B2GP-PLYP-D3(BJ)//ωB97X-D3(BJ) gives the gas-phase ion-pair formation e⁻ + SiMe2F(NHSiMe3) → SiMeF(NHSiMe3)⁺ + CH3⁻ + e⁻ (remark: not checked against measurements) a thermodynamic threshold (T = 0 K) of 9.97 eV. r2SCAN-D4//ωB97X-D3(BJ) predicts that the gas-phase dissociative electron attachment e⁻ + RhMeF → RhF⁻ + CH3 (remark: not checked against measurements; a ground state's spin is unsure; an electronic state is unsure) has a thermodynamic threshold (T = 0 K) of 0.85 eV. PBE0-D3(BJ)//ωB97X-D3(BJ) gives the gas-phase ion-pair formation e⁻ + ZnMe(nPr) → ZnMe⁻ + nPr⁺ (rearranged) + e⁻ (remark: not checked against measurements) a thermodynamic threshold (T = 0 K) of 9.23 eV. ωB97M-V//ωB97X-D3(BJ) predicts that the loss of F⁻ from SiHFClI on gas-phase electron attachment to leave neutral SiHClI (remark: not checked against measurements) has a thermodynamic threshold (T = 0 K) of 3.16 eV. B2GP-PLYP-D3(BJ)//ωB97X-D3(BJ) predicts that the gas-phase dissociative ionization e⁻ + Ru(allyl)Cl(CO)3 → Ru(allyl)Cl(CO)2 + CO⁺ + 2 e⁻ (remark: not checked against measurements) has a thermodynamic threshold (T = 0 K) of 15.64 eV. ωB97M-V//ωB97X-D3(BJ) gives formation of a rearranged CH2ICH2⁺ ion via e⁻ + C2H5I → CH2ICH2⁺ + H + 2e⁻ in the gas phase (parent molecule: iodoethane) a thermodynamic threshold (T = 0 K) of 11.39 eV. r2SCAN-D4//ωB97X-D3(BJ) gives dissociative electron attachment to gas-phase IrCl(NH2) producing IrCl⁻ and NH2 (remark: not checked against measurements; a ground state's spin is unsure) a thermodynamic threshold (T = 0 K) of 1.64 eV. B2GP-PLYP-D3(BJ)//ωB97X-D3(BJ) predicts that the gas-phase dissociative ionization e⁻ + HOCO → CO2 + H⁺ + 2 e⁻ (parent molecule: hydroxyformyl radical) (remark: not checked against measurements) has a thermodynamic threshold (T = 0 K) of 13.43 eV. ωB97M-V//ωB97X-D3(BJ) predicts that the gas-phase dissociative electron attachment e⁻ + MnH(CO)2 → Mn(CO)2⁻ + H (remark: not checked against measurements; a ground state's spin is unsure; spin-contaminated) has a thermodynamic threshold (T = 0 K) of 2.03 eV. CCSD(T)//ωB97X-D3(BJ) gives the gas-phase dissociative ionization e⁻ + Au(CNMe) → Au⁺ + CNMe + 2 e⁻ (CNMe: methyl isocyanide) (remark: not checked against measurements) a thermodynamic threshold (T = 0 K) of 10.13 eV. r2SCAN-D4//ωB97X-D3(BJ) gives the electron-induced loss of a singly charged oxygen cation from gas-phase IrOBr3 leaving neutral IrBr3 and 2 free electrons (remark: not checked against measurements) a thermodynamic threshold (T = 0 K) of 18.01 eV. ωB97M-V//ωB97X-D3(BJ) predicts that the gas-phase dissociative ionization e⁻ + Hf(MeCp)(NMe2)3 → Hf(MeCp)(NMe2)2 + NMe2⁺ + 2 e⁻ (remark: not checked against measurements; a ground state's spin is unsure; the ion is taken intact, though it has a lower isomer) has a thermodynamic threshold (T = 0 K) of 12.75 eV. B2GP-PLYP-D3(BJ)//ωB97X-D3(BJ) predicts that the gas-phase dissociative ionization e⁻ + GaMe2Br → GaMe2 + Br⁺ + 2 e⁻ (remark: not checked against measurements) has a thermodynamic threshold (T = 0 K) of 15.80 eV. ωB97M-V//ωB97X-D3(BJ) predicts that the gas-phase dissociative electron attachment e⁻ + Sn(O)Me → SnMe + O⁻ (remark: not checked against measurements) has a thermodynamic threshold (T = 0 K) of 2.14 eV. ωB97M-V//ωB97X-D3(BJ) gives the gas-phase DEA channel Mo(CF3)F5 + e⁻ → MoF5 + CF3⁻ (remark: not checked against measurements) a thermodynamic threshold (T = 0 K) of -1.01 eV. r2SCAN-D4//ωB97X-D3(BJ) predicts that dissociative electron attachment to gas-phase RhO(OH)2 producing RhO(OH)⁻ and OH (remark: not checked against measurements) has a thermodynamic threshold (T = 0 K) of 1.27 eV. CCSD(T)//ωB97X-D3(BJ) gives the gas-phase ion-pair formation e⁻ + ZnMe(nBu) → Zn(nBu)⁺ + CH3⁻ + e⁻ (remark: not checked against measurements) a thermodynamic threshold (T = 0 K) of 9.83 eV. PBE0-D3(BJ)//ωB97X-D3(BJ) predicts that the gas-phase dissociative electron attachment e⁻ + ZnH(SiMe3) → ZnH⁻ + SiMe3 (remark: not checked against measurements) has a thermodynamic threshold (T = 0 K) of 1.99 eV. r2SCAN-D4//ωB97X-D3(BJ) gives the gas-phase dissociative electron attachment e⁻ + GeMe(OH)3 → GeMe(OH)2⁻ + OH (remark: not checked against measurements) a thermodynamic threshold (T = 0 K) of 2.63 eV. CCSD(T)//ωB97X-D3(BJ) gives the gas-phase electron-impact dissociative ionization SrF + e⁻ → Sr⁺ + F + 2e⁻ (remark: not checked against measurements) a thermodynamic threshold (T = 0 K) of 11.13 eV. PBE0-D3(BJ)//ωB97X-D3(BJ) predicts that the gas-phase dissociative electron attachment e⁻ + AlCl2(OEt) → AlCl(OEt)⁻ + Cl (remark: not checked against measurements) has a thermodynamic threshold (T = 0 K) of 3.03 eV. ωB97M-V//ωB97X-D3(BJ) gives electron ionization of gaseous BF2(NH3) with neutral loss of BF2 to leave NH3⁺ and 2 free electrons (remark: not checked against measurements) a thermodynamic threshold (T = 0 K) of 10.86 eV. r2SCAN-D4//ωB97X-D3(BJ) predicts that the gas-phase dissociative ionization e⁻ + MeSH → CH2SH + H⁺ + 2 e⁻ (parent molecule: methanethiol) (remark: not checked against measurements) has a thermodynamic threshold (T = 0 K) of 17.40 eV. B2GP-PLYP-D3(BJ)//ωB97X-D3(BJ) gives dissociative electron attachment to gas-phase SiCl2(CO) producing SiCl2⁻ and CO (remark: not checked against measurements) a thermodynamic threshold (T = 0 K) of -1.10 eV. r2SCAN-D4//ωB97X-D3(BJ) predicts that electron-impact ion-pair formation from gas-phase MoBr2(CO)2 producing MoBr2(CO)⁻ and CO⁺ (remark: not checked against measurements) has a thermodynamic threshold (T = 0 K) of 13.40 eV. ωB97M-V//ωB97X-D3(BJ) gives the gas-phase ion-pair formation e⁻ + CoOI → CoO⁺ + I⁻ + e⁻ (remark: not checked against measurements) a thermodynamic threshold (T = 0 K) of 8.40 eV. r2SCAN-D4//ωB97X-D3(BJ) predicts that the gas-phase dissociative electron attachment e⁻ + SiH3(CH2SiMe3) → SiH3 + CH2SiMe3⁻ (remark: not checked against measurements) has a thermodynamic threshold (T = 0 K) of 2.75 eV. B2GP-PLYP-D3(BJ)//ωB97X-D3(BJ) gives the gas-phase dissociative ionization e⁻ + RuCpCl → RuCp + Cl⁺ + 2 e⁻ (remark: not checked against measurements) a thermodynamic threshold (T = 0 K) of 17.90 eV. PBE0-D3(BJ)//ωB97X-D3(BJ) gives AsBr2⁺ formation from gas-phase AsClBr2 (e⁻ + AsClBr2 → AsBr2⁺ + Cl + 2e⁻) (remark: not checked against measurements) a thermodynamic threshold (T = 0 K) of 11.51 eV. r2SCAN-D4//ωB97X-D3(BJ) gives the gas-phase dissociative ionization e⁻ + InMe2(SH) → InMe(SH)⁺ + CH3 + 2 e⁻ (remark: not checked against measurements) a thermodynamic threshold (T = 0 K) of 9.01 eV. r2SCAN-D4//ωB97X-D3(BJ) predicts that the gas-phase dissociative ionization e⁻ + AlH2(OtBu) → AlH(OtBu) + H⁺ + 2 e⁻ (remark: not checked against measurements) has a thermodynamic threshold (T = 0 K) of 16.99 eV. B2GP-PLYP-D3(BJ)//ωB97X-D3(BJ) predicts that the gas-phase ion-pair formation e⁻ + SnMe(OH)2 → SnMe(OH)⁺ + OH⁻ + e⁻ (remark: not checked against measurements) has a thermodynamic threshold (T = 0 K) of 8.84 eV.